Compound, Symmetry, lab value, Functional, Remark, Result
MnNa2KH5, "I4/mcm, no. 140", -, DFT (r2SCAN), -, largest site-resolved magnetic moment 3.35 μ_B; μ_0M 0.00 T; E(lowest non-FM order) − E(FM) -59 meV per magnetic atom
CrBaSi2O6, "P4/mmm, no. 123", -, r²SCAN+U, -, largest site-resolved magnetic moment 2.86 μ_B; μ_0M 0.00 T; E(lowest non-FM order) − E(FM) -381 meV per magnetic atom
CrMnLi2O4, "P-1, no. 2", -, r²SCAN+U, -, largest site-resolved magnetic moment 3.32 μ_B; μ_0M 0.00 T; E(lowest non-FM order) − E(FM) -47.2 meV per magnetic atom
CoBr2, "Pnnm, no. 58", "CoBr2 (P-3m1): ordered moment 2.86 μB (for Co, 4.2 K)", r²SCAN+U, -, largest site-resolved magnetic moment 2.66 μ_B; μ_0M 0.00 T; E(lowest non-FM order) − E(FM) -33 meV per magnetic atom
AlFe3, "Fm-3m, no. 225", "ordered moment 2.14 μB (ordered bcc, for Fe, Fe site with eight Fe neighbours), saturation magnetisation 1.1 T (293 K)", DFT (r2SCAN), -, largest site-resolved magnetic moment 2.64 μ_B; μ_0M 1.79 T; absolute spin polarisation at the Fermi level 70 %; E(lowest non-FM order) − E(FM) 121 meV per magnetic atom
V2MnAgBaO8, "Cm, no. 8", -, r²SCAN+U, -, largest site-resolved magnetic moment 3.27 μ_B; μ_0M 0.00 T; E(lowest non-FM order) − E(FM) -4 meV per magnetic atom
PdRhMn2, "Fm-3m, no. 225", -, DFT-PBE, -, largest site-resolved magnetic moment 3.78 μ_B; μ_0M 0.00 T; absolute spin polarisation at the Fermi level 0.0 %; E(lowest non-FM order) − E(FM) -52 meV per magnetic atom
CuFe2NaAs2, "P4/nmm, no. 129", -, DFT (r2SCAN), -, largest site-resolved magnetic moment 2.78 μ_B; μ_0M 0.00 T; absolute spin polarisation at the Fermi level 0.0 %; E(lowest non-FM order) − E(FM) -33 meV per magnetic atom
Mo3VO6, "R-3, no. 148", -, r²SCAN+U, -, largest site-resolved magnetic moment 1.71 μ_B; μ_0M 0.00 T; E(lowest non-FM order) − E(FM) -182 meV per magnetic atom
Mn2NiAl, I-4m2, -, r²SCAN+rVV10, -, largest site-resolved magnetic moment 3.48 μ_B; μ_0M 0.21 T; absolute spin polarisation at the Fermi level 23 %; E(lowest non-FM order) − E(FM) -187.7 meV per magnetic atom
MoNbSr2O6, "I4/m, no. 87", -, r²SCAN+rVV10, -, largest site-resolved magnetic moment 1.36 μ_B; μ_0M 0.00 T
ordered MnSe0.5S0.5, "I-42d, no. 122", -, r²SCAN+rVV10, -, largest site-resolved magnetic moment 4.12 μ_B; μ_0M 0.00 T; E(lowest non-FM order) − E(FM) -180 meV per magnetic atom
Li5V3O8, C2/m, -, r²SCAN+U, -, largest site-resolved magnetic moment 1.33 μ_B; μ_0M 0.00 T; E(lowest non-FM order) − E(FM) -16 meV per magnetic atom
U3O6F, "Immm, no. 71", -, DFT (r2SCAN), -, largest site-resolved magnetic moment 1.50 μ_B; absolute spin polarisation at the Fermi level 100 %
Be18Fe2MoV2, "Fd-3m, no. 227", -, DFT (r2SCAN), the magnetic order is undecided, largest site-resolved magnetic moment 2.03 μ_B; μ_0M 0.39 T; absolute spin polarisation at the Fermi level 2 %
Na5Co2F12, P1, -, r²SCAN+U, the magnetic order is undecided, largest site-resolved magnetic moment 3.13 μ_B; μ_0M 0.15 T; E(lowest non-FM order) − E(FM) -1 meV per magnetic atom
ZnMnCs2As2, "Pccm, no. 49", -, r²SCAN+rVV10, -, largest site-resolved magnetic moment 4.09 μ_B; μ_0M 0.00 T; E(lowest non-FM order) − E(FM) -195 meV per magnetic atom
Ni6Mn2H, "P-3m1, no. 164", -, DFT (r2SCAN), -, largest site-resolved magnetic moment 3.61 μ_B; μ_0M 1.38 T; absolute spin polarisation at the Fermi level 49 %; E(lowest non-FM order) − E(FM) 61 meV per magnetic atom
cubic perovskite NiKF3, -, "ordered moment 2.2 μB (perovskite, for Ni)", DFT (r2SCAN), -, largest site-resolved magnetic moment 1.68 μ_B; μ_0M 0.00 T; E(lowest non-FM order) − E(FM) -113 meV per magnetic atom
Mn3Ba2As3F, "R-3m, no. 166", -, r²SCAN+rVV10, -, largest site-resolved magnetic moment 4.08 μ_B; μ_0M 0.00 T; E(lowest non-FM order) − E(FM) -277 meV per magnetic atom
NiFeSi2, "P21, no. 4", -, DFT (r2SCAN), -, largest site-resolved magnetic moment 0.86 μ_B; E(lowest non-FM order) − E(FM) -18 meV per magnetic atom
CaFeRhAs2, I-4m2, -, DFT (r2SCAN), -, largest site-resolved magnetic moment 2.62 μ_B; μ_0M 0.00 T; absolute spin polarisation at the Fermi level 0.0 %; E(lowest non-FM order) − E(FM) -134 meV per magnetic atom
Pt5V11, "P-4m2, no. 115", -, DFT-PBE, -, largest site-resolved magnetic moment 0.19 μ_B; μ_0M 0.00 T; absolute spin polarisation at the Fermi level 0.0 %; E(lowest non-FM order) − E(FM) 0.0 meV per magnetic atom
SrMnI4, I41/a, -, r²SCAN+U+rVV10, -, largest site-resolved magnetic moment 4.54 μ_B; μ_0M 0.00 T; E(lowest non-FM order) − E(FM) -2 meV per magnetic atom